Calculated properties

An indium-on-tantalum substitution (In_Ta) (site 1 of 2) in Ta₂CrSe₄Te₂ [P3m1, no. 156] (substitution level 1/8) was studied in rVV10, where its lattice constant a equals 3.586 Å, its lattice constant c equals 20.38 Å and its mean distance from the doped site to its 6 nearest neighbours equals 2.848 Å.

ZnInGe [P1̄, no. 2] was studied in DFT-PBEsol, where its lattice constant a equals 3.991 Å, its lattice constant b equals 5.443 Å, its lattice constant c equals 6.179 Å, its density equals 7.135 g/cm³, its mean distance to the nearest neighbour equals 2.679 Å and its mean distance from Ge to its 4 nearest neighbours equals 2.662 Å.

A cobalt-on-manganese substitution (Co_Mn) in Ca₂MnSbO₆ [P2₁/m, no. 11] (substitution level 1/4) was studied in DFT-r2SCAN (remark: not the ground state), where its lattice constant a equals 5.435 Å, its lattice constant b equals 7.682 Å, its lattice constant c equals 5.560 Å, its mean distance from the doped site to its 4 nearest neighbours equals 2.047 Å and its change in volume per atom equals -1.172 %.

LaMnIn₅ [P4/mmm, no. 123] was studied in DFT-PBEsol, where its lattice constant a equals 4.677 Å and its lattice constant c equals 7.628 Å.

A scandium-on-tantalum substitution (Sc_Ta) in C15 TaV₂ (with 12.5% scandium) was studied in DFT-PBEsol, where its lattice constant a equals 7.074 Å, its mean distance from the doped site to its 16 nearest neighbours equals 2.998 Å and its change in volume per atom equals 1.016 %.

Within DFT-PBEsol, a zirconium-on-neptunium substitution (Zr_Np) in NpIn₃ [Pm3̄m, no. 221] (substitution level 1/8) is found to have a lattice constant a of 4.534 Å, a mean distance from the doped site to its 12 nearest neighbours of 3.188 Å and a change in volume per atom of -0.929 %.

PaP₂ (protactinium diphosphide) [P4/nmm, no. 129] was studied in DFT-r2SCAN, where its lattice constant a equals 3.862 Å and its lattice constant c equals 7.869 Å.

A platinum-on-iridium substitution (Pt_Ir) in TiIrCuAl [F4̄3m, no. 216] (substitution level 1/8) was studied in DFT-r2SCAN, where its lattice constant a equals 6.068 Å, its mean distance from the doped site to its 8 nearest neighbours equals 2.643 Å and its change in volume per atom equals 0.349 %.

In₃AlN₄ [Pc, no. 7] was studied in DFT-r2SCAN, where its lattice constant a equals 5.549 Å, its lattice constant b equals 6.885 Å and its lattice constant c equals 5.912 Å.

Within DFT-r2SCAN, a silicon-on-carbon substitution (Si_C) (next to 6 Ti) in Ti₃TaGa₂C₂ [P3m1, no. 156] (substitution level 1/8) is found to have a lattice constant a of 3.121 Å, a lattice constant c of 13.42 Å, a mean distance from the doped site to its 6 nearest neighbours of 2.313 Å and a change in volume per atom of 3.216 %.

A rhodium-on-iridium substitution (Rh_Ir) in NbIr₃ [Pm3̄m, no. 221] (substitution level 1/24) was studied in DFT-r2SCAN, where its lattice constant a equals 3.903 Å, its mean distance from the doped site to its 12 nearest neighbours equals 2.758 Å and its change in volume per atom equals -0.105 %.

Within DFT-HSE06, a nitrogen-on-oxygen substitution (N_O) (site 1 of 4) in Rb₂Se₂O₇ [C2/c, no. 15] (substitution level 1/28) is found to have a lattice constant a of 13.51 Å, a lattice constant b of 7.927 Å, a lattice constant c of 7.866 Å, a mean distance from the doped site to its 2 nearest neighbours of 1.872 Å and a change in volume per atom of -0.055 %.

CdO [P63mc] was studied in DFT-r2SCAN, where its lattice constant a equals 3.608 Å and its lattice constant c equals 11.57 Å.

HfNi₂Te₃ [C2/m, no. 12] was studied in DFT-r2SCAN, where its lattice constant a equals 20.10 Å, its lattice constant b equals 3.876 Å, its lattice constant c equals 7.308 Å, its density equals 8.050 g/cm³, its mean distance to the nearest neighbour equals 2.564 Å and its β of the conventional cell equals 100.4 °.

Ga₅PAs₂Sb₂ [Cm, no. 8] was studied in DFT-r2SCAN, where its lattice constant a equals 21.34 Å, its lattice constant b equals 4.108 Å, its lattice constant c equals 5.806 Å, its density equals 5.242 g/cm³, its mean distance to the nearest neighbour equals 2.464 Å and its β of the conventional cell equals 105.8 °.

Within DFT-r2SCAN, a cadmium-on-indium substitution (Cd_In) in Cu₂InAlSe₄ [I4̄2m, no. 121] (substitution level 1/4) is found to have a lattice constant a of 5.694 Å, a lattice constant c of 11.35 Å, a mean distance from the doped site to its 4 nearest neighbours of 2.632 Å and a change in volume per atom of 0.023 %.

La₂CuSi [R3m, no. 160] was studied in DFT-r2SCAN, where its lattice constant a equals 4.212 Å, its lattice constant c equals 18.57 Å, its density equals 6.452 g/cm³, its mean distance to the nearest neighbour equals 2.748 Å and its shortest distance between two atoms equals 2.439 Å.

Within DFT-r2SCAN, Au₅Ga₂Sn₂ [P1̄, no. 2] is found to have a lattice constant a of 3.861 Å, a lattice constant b of 6.924 Å, a lattice constant c of 7.304 Å, a density of 12.47 g/cm³, a mean distance to the nearest neighbour of 2.654 Å and a mean distance from Sn to its 7 nearest neighbours of 2.917 Å.

Within DFT-r2SCAN, Al substituting for Cd (next to 1 Se and 3 Te) in CdHgSeTe [P2] (1 in 6) is found to have a lattice constant a of 7.641 Å, a lattice constant b of 4.364 Å, a lattice constant c of 10.19 Å, a mean distance from the doped site to its 4 nearest neighbours of 2.615 Å and a change in volume per atom of -1.008 %.

Ir substituting for Ca in scheelite-type CaMoO4 [I41/a] (1 in 8) was studied in DFT-HSE06, where its lattice constant a equals 5.238 Å, its lattice constant c equals 11.34 Å, its mean distance from the doped site to its 8 nearest neighbours equals 2.424 Å and its change in volume per atom equals -1.130 %.

NbVMo₈Si₆ [C2, no. 5] was studied in DFT-r2SCAN, where its lattice constant a equals 10.82 Å, its lattice constant b equals 9.657 Å and its lattice constant c equals 4.872 Å.

Within DFT-r2SCAN, LaRh₂P₂ [I4/mmm, no. 139] is found to have a lattice constant a of 4.196 Å, a lattice constant c of 19.30 Å, a density of 7.950 g/cm³, a mean distance to the nearest neighbour of 2.549 Å and a shortest distance between two atoms of 2.343 Å.

Within DFT-r2SCAN, a phosphorus-on-tellurium substitution (P_Te) (site 2 of 2) in Cd₅ZnS₄Te₂ [P3m1, no. 156] (substitution level 1/8) is found to have a lattice constant a of 4.220 Å, a lattice constant c of 21.00 Å, a mean distance from the doped site to its 4 nearest neighbours of 2.488 Å and a change in volume per atom of -1.655 %.

CsK₂AsO₄ [I4̄2m, no. 121] was studied in DFT-HSE06, where its lattice constant a equals 6.394 Å, its lattice constant c equals 8.033 Å, its density equals 3.540 g/cm³, its mean distance to the nearest neighbour equals 2.128 Å and its shortest distance between two atoms equals 1.697 Å.